Calculated properties

TiSi2 (titanium disilicide) (Cmcm), interstitial He (He_{i}) diffusion / r2SCAN+rVV10 on rescaled r2SCAN geometries (remark: not checked against measurements; reaching this path from the most stable site may cost more) / migration barrier for diffusion along [001] (without zero-point energy) 0.83 eV / migration barrier for diffusion along [001] (with zero-point energy from r2SCAN) 0.77 eV
TaN (tantalum mononitride) (P-62m), interstitial C (C_{i}) diffusion, at rest C takes a site of N and pushes that atom out / r2SCAN+rVV10 on rescaled r2SCAN geometries (remark: not checked against measurements; the lowest interstitial has a host atom off its site, which may take a high barrier to reach; in the undisturbed crystal it would dissolve less, bind to vacancies much more strongly and perhaps move faster; a lower path may have been missed; reaching this path from the most stable site may cost more) / migration barrier for diffusion along [001] (without zero-point energy) 4.85 eV / migration barrier for diffusion along [001] (with zero-point energy from r2SCAN) 4.86 eV
Os (P63/mmc), C migration by the interstitial mechanism / r2SCAN (remark: this method missed its lab check on diffusivities) / migration barrier for diffusion along [001] (without zero-point energy) 1.38 eV / migration barrier for diffusion along [001] (with zero-point energy) 1.38 eV
Ti5Si3 (pentatitanium trisilicide) (P63/mcm), interstitial Ar (Ar_{i}) diffusion / r2SCAN (remark: not checked against measurements) / migration barrier for diffusion along [001] (without zero-point energy) 2.21 eV / migration barrier for diffusion along [001] (with zero-point energy) 2.22 eV